Q: What does r2SCAN+rVV10 give for NaHgSb (P63mc)?
A: The net magnetic moment is 0.00 μB/atom.

Q: What does rev-vdW-DF2 give for BiCuOI2 (P4/nmm)?
A: The net magnetic moment is 0.00 μB/atom.